crystal; case; method; remark; ¹¹⁵In isotropic hyperfine constant [MHz]; anisotropic ¹¹⁵In hyperfine interaction constant b (A∥ = a + 2b) [MHz]
cubic indium sesquioxide; Zn replacing In adjacent to a F interstitial defect, charge -1, spin 1/2, on the In site with 6 O at a mean 2.18 Å, about C1 symmetry, nucleus: In with 1 F at 2.15 Å and 6 O at 2.15 to 2.28 Å, 2.2 Å from the atom with the most spin; r²SCAN on HSE06 geometries; the isotropic part lacks core polarization; -73.6; -0.72